## clean α-Al2O3(0001) slab, surface Al atom (bonded to 3 O, and to C and Co of the adsorbate; 0.5 Å above the adsorbate-free surface's top heavy atom) beside intact adsorbed dicobalt hexacarbonyl tert-butylacetylene, 0.73 nm⁻² coverage
r²SCAN ΔSCF on r²SCAN+rVV10 geometries results
remark: its lab check passed, but had no case like this; a bond of the surface opens
ΔBE(Al 2p3/2) vs. the substrate peak: 0.56 eV
Al 2p3/2 core-level shift excluding final-state screening, relative to the same line of the substrate: 0.60 eV
final-state (screening) contribution to the Al 2p3/2 binding energy shift from the substrate line: -0.04 eV